Computed values

PBE gives In3Al3P3Sb2As in Amm2 a calculated band gap of 0.00 eV.
HSE06@PBE predicts that In3P2As in #156 ((0001) biaxial strain, ε = +0.75%) has a calculated band gap of 1.02 eV.
HSE06@PBE predicts that ZnSnTe2 in #187 (remark: doubtful) has a calculated band gap of 0.78 eV.
r²SCAN predicts that orthorhombic ZnSiN2 in Pna21 has a calculated band gap of 3.90 eV.